Computed values

Q: What does PBEsol give for hexagonal GdAuSn [P63mc]?
A: The net spin moment is 2.33 Bohr magnetons per atom.

Task: estimate the r²SCAN result for Cu4MnSe4 [I-42m].
Answer: ΔHf -0.35 eV/atom

Task: estimate the optPBE-vdW result for the (110) surface of ZrNbMn2 [P4/mmm] (6.5 Å film).
Answer: net spin moment 0.57 Bohr magnetons per atom

Q: What does r²SCAN give for ZrTiAg [Cm]?
A: The lattice parameter a is 4.421 angstrom, the unit-cell parameter b is 4.421 angstrom, the unit-cell parameter c is 6.285 angstrom, the theoretical density is 7.131 g/cm3, the mean nearest-neighbour (NN) spacing is 2.870 angstrom and the mean interatomic distance between silver and its 12 nearest neighbouring atoms is 3.013 angstrom.

Q: What does vdW-DF2 give for the (010) surface of CsTlCu2Cl4 [I222] (4.0 Å film)?
A: The calculated band gap is 3.02 eV.

Task: estimate the HSE06+D3(BJ) result for As(Ta) (site 2 of 2) in 6R-tantalum(IV) sulfide (1 of 8 replaced).
Answer: density of electronic states g(E) within roughly 0.4 eV on either side of the Fermi level 0.244 states/eV per atom

Task: estimate the mTASK result for orthorhombic BaNd2CoO5 [Immm].
Answer: net spin moment 1.00 Bohr magnetons per atom

Task: estimate the vdW-DF3-opt1 result for a neutral Se vacancy (site 1 of 2) in InGa3Te2Se2 [R3m] (32-atom cell, from the pure elements) (remark: doubtful: it includes the strain energy of another functional's geometry).
Answer: energy of formation 2.55 eV

Task: estimate the r²SCAN result for the rhombohedral ordered Sn0.8Ge0.2Te(11-20) surface [R-3m] (t_film = 8.8 Å).
Answer: ionization potential 4.49 eV

Task: estimate the PET-MAD-S 1.6 (machine-learned potential) result for orthorhombic RaSrCdSb2 [Cmc21] (remark: without LO-TO splitting).
Answer: top zone-centre optical mode 155 cm-1

Q: What does r2SCAN+SOC give for the (110) surface of Zr5Ti4Ir4 [I4/m] (7.5 Å film)?
A: The density of electronic states g(E) within roughly 0.2 eV on either side of the Fermi level is 1.115 states/eV per atom.

Task: estimate the PBEsol result for a (10-10) film of Ti2NiAl3 (about 9 Å thick (on the ordered crystal's own axes), with Cu for the outermost Al).
Answer: WF 3.99 eV

Task: estimate the r²SCAN result for neutral V(Hf) in half-Heusler HfRuSb (calculated in a cell of 24 atoms).
Answer: average outward movement of the atoms coordinating the defect site -0.025 angstrom and greatest distance moved by any host atom 0.030 angstrom

Task: estimate the r²SCAN result for the orthorhombic SrLaCo(100) surface [Cmcm] (t_film = 5.9 Å) (remark: doubtful: a label or description may not fit the structure that was computed).
Answer: WF 2.66 eV

Task: estimate the HSE06 result for the (100) surface of TlF3 [Pnma] (8.8 Å film).
Answer: calculated band gap 2.83 eV

Q: What does HSE06 give for a freestanding sheet of CaTlTeI (remark: doubtful)?
A: The ionization potential is 6.44 eV.

Task: estimate the SOGGA result for Sb(Co) in orthorhombic Co2C (dicobalt carbide) [Pnnm] (1 of 16 replaced).
Answer: density of electronic states g(E) within roughly 0.4 eV on either side of the Fermi level 0.857 states/eV per atom

Task: estimate the vdW-DF2 result for the orthorhombic CsCu5Se3(100) surface [Pmma] (t_film = 14.9 Å) (remark: doubtful: it includes the strain energy of another functional's geometry).
Answer: surface formation energy 0.37 J/m2

Task: estimate the HSE06 result for a neutral V vacancy (site 1 of 2) in TiV5Sb2 [P-4m2] (32-atom cell, from the pure elements) (remark: doubtful: it includes the strain energy of another functional's geometry).
Answer: energy of formation 1.90 eV

Q: What does r2SCAN+SOC give for Ta4SiSe8 [F-43m]?
A: The ΔHf is -0.75 eV/atom.

Q: What does HSE06 give for Ag substituting for Au in LaYAuZn [F-43m] (1 in 8)?
A: The substitution energy E_sub is 0.99 eV.

Task: estimate the r2SCAN+rVV10 result for S(O) (site 2 of 2) in a sheet of CoSb2O3Br2 (1 of 12 replaced) (remark: not the ground state; doubtful).
Answer: electron affinity 4.17 eV

Task: estimate the HSE06 result for orthorhombic Ge9C [Imm2].
Answer: calculated band gap 0.00 eV

Q: What does PET-MAD-S 1.6 (machine-learned potential) give for B(Si) in monoclinic Cu2SiS3 (1 of 6 replaced)?
A: The substitution energy E_sub is 0.60 eV.